Calculated properties

Mo thermal ALD on Mo(110) with MoCl<sub>4</sub> as the precursor and SiH<sub>4</sub> as the co-reactant, doses: 10 Pa for 2 s then 100 Pa for 10 s, with 5 s purges; a mean-field microkinetic model on r2SCAN+rVV10//rev-vdW-DF2 (worse than guessing on published processes) (remark: this model missed its lab check; some by-products' volatility is assumed; self-limited growth, with solid MoSi2 favoured); net growth per cycle (GPC) of Mo at 200 °C 4.0 atoms/nm²; net growth per cycle (GPC) of Mo at 300 °C 4.1 atoms/nm²